Simulation summary

the RPA on the rivals' mixture (on r2SCAN's orbitals) run on ZrSnSe₄ (Imm2, no. 44) finished: RPA energy relative to competing phases = 41 meV per atom
the RPA on the rivals' mixture (on r2SCAN's orbitals) run on Sc₅AsSe₄ (Immm, no. 71) finished: RPA energy relative to competing phases = 18 meV per atom
the RPA on the rivals' mixture (on r2SCAN's orbitals) run on YbC6 (P63/mmc) finished: RPA energy relative to competing phases = 16 meV per atom
the RPA on the rivals' mixture (on r2SCAN's orbitals) run on Sc₂GeSe (I4₁/amd, no. 141) finished: RPA energy relative to competing phases = 8 meV per atom
the RPA on the rivals' mixture (on r2SCAN's orbitals) run on Hf₃AlB₈ (P6/mmm, no. 191) finished: RPA energy relative to competing phases = 46 meV per atom
the RPA on the rivals' mixture (on r2SCAN's orbitals) run on MgCdZn2S4 (I-42m) finished: RPA energy relative to competing phases = 23 meV per atom
the RPA on the rivals' mixture (on r2SCAN's orbitals) run on Sc₃Bi₂Se (Immm, no. 71) finished: RPA energy relative to competing phases = 54 meV per atom
the RPA on the rivals' mixture (on r2SCAN's orbitals) run on Ga₂SiTe (I4̄2d, no. 122) finished: RPA energy relative to competing phases = 22 meV per atom